Sc₆Sn₂C [Fm3̄m] | r²SCAN (remark: without LO-TO splitting) | ω_max(Γ) 507 1/cm
cesium dibromoiodate(I) [P6₃/mmc] | r²SCAN (remark: without LO-TO splitting) | ω_max(Γ) 202 1/cm
CsCdAs [C2/m] | r²SCAN+D3(BJ) (remark: without LO-TO splitting) | ω_max(Γ) 209 1/cm
TiCu₂ [P6/mmm] | SOGGA11 (remark: without LO-TO splitting) | ω_max(Γ) 224 1/cm
ordered Rb₂NaP₀.₅As₀.₅ [P6̄m2] | PET-MAD-S 1.6 (machine-learned potential) (remark: without LO-TO splitting) | ω_max(Γ) 162 1/cm
NaCdP [P6₃/mmc] | vdW-DF (remark: without LO-TO splitting) | ω_max(Γ) 261 1/cm
MgPb₄Se₂Te₃ [R3m] | r²SCAN (remark: without LO-TO splitting) | ω_max(Γ) 264 1/cm
BaBi2S4 [R-3m] | rVV10 (remark: without LO-TO splitting) | ω_max(Γ) 252 1/cm
HgPbCl₆ [R3̄] | GGA-PBEsol (remark: without LO-TO splitting) | ω_max(Γ) 255 1/cm
NiPt₃ [Pm3̄m], at the lattice parameters of TaPt₃ | r²SCAN (remark: without LO-TO splitting) | ω_max(Γ) 154 1/cm
Rb₂HgF₆ [Fm3̄m] | GGA-PBEsol (remark: without LO-TO splitting) | ω_max(Γ) 461 1/cm
Ba₂In₃Ge [R3̄m] | DFT-LDA (remark: without LO-TO splitting) | ω_max(Γ) 169 1/cm
YCuS₂ [R3̄m] | PBEsol+U (remark: without LO-TO splitting) | ω_max(Γ) 420 1/cm
ottemannite (Sn2S3) [Pnma], +1.5% uniaxial strain along [010], other dimensions held | r²SCAN (remark: without LO-TO splitting) | ω_max(Γ) 317 1/cm
Bi2O2Te [I4/mmm], +1.6% biaxial strain in the (110) plane | r²SCAN (remark: without LO-TO splitting) | ω_max(Γ) 401 1/cm
ordered CdS₀.₇₅Te₀.₂₅ [Cm] | HSE (remark: without LO-TO splitting) | ω_max(Γ) 278 1/cm
PdNi2Ge4 [R-3m] | GGA-PBEsol (remark: without LO-TO splitting) | ω_max(Γ) 268 1/cm
LaIrPt [Imma] | r²SCAN (remark: without LO-TO splitting) | ω_max(Γ) 199 1/cm
Mg2Pb2Se3Te [Cm] | GGA-PBEsol (remark: without LO-TO splitting) | ω_max(Γ) 232 1/cm
TiFeNiAl [F-43m] | GGA-PBEsol (remark: without LO-TO splitting) | ω_max(Γ) 345 1/cm
ordered Sc₂In₀.₅Al₀.₅ [P6̄m2], +4.5% shear deformation between [0001] and [11̄00] | GGA-PBEsol (remark: without LO-TO splitting) | ω_max(Γ) 286 1/cm
gadolinium oxysulphide [P3̄m1], at the lattice parameters of Er₂O₂S | SevenNet-0 (machine-learned potential) (remark: without LO-TO splitting) | ω_max(Γ) 436 1/cm
Zr₃ZnC [Pm3̄m] | PET-MAD-S 1.6 (machine-learned potential) (remark: without LO-TO splitting) | ω_max(Γ) 591 1/cm
AgLa₂Y [I4̄m2], at the lattice parameters of MgLa₂Y | HSE (remark: without LO-TO splitting) | ω_max(Γ) 109 1/cm
Ti₂AgCuAl₂ [P6̄m2] | HSE (remark: without LO-TO splitting) | ω_max(Γ) 341 1/cm
pyrite-type SiN₂, uniaxial strain ε = +2% along [111] | r²SCAN+D3(BJ) (remark: without LO-TO splitting) | ω_max(Γ) 1018 1/cm
GeNH₆F [R3m] | PET-OMAD-S+D3(BJ) (machine-learned potential) (remark: without LO-TO splitting) | ω_max(Γ) 2816 1/cm
Be₂LiGaSe₄ [I4̄2m] | MACE-MPA-0+D3(BJ) (machine-learned potential) (remark: without LO-TO splitting) | ω_max(Γ) 506 1/cm
ordered ZnS₀.₂₅Te₀.₇₅ [Amm2] | GGA-PBEsol (remark: without LO-TO splitting) | ω_max(Γ) 267 1/cm
MgZn₂SeTe₂ [P3m1], uniaxial strain ε = +1.2% along [0001] | GGA-PBEsol (remark: without LO-TO splitting) | ω_max(Γ) 305 1/cm
GeAs₄STe₆ [P3̄m1] | rVV10 (remark: without LO-TO splitting) | ω_max(Γ) 211 1/cm
Sc₂InYN₄ [P2/m] | SG4 (remark: without LO-TO splitting) | ω_max(Γ) 608 1/cm